- SiI3OC(CH3)(CHC(CH3)(O)) adsorbed on Si-terminated CoSi2(111): rev-vdW-DF2 (remark: a lower, chelated state may have been missed) maximum Si-I bond length within the adsorbate 2.47 Å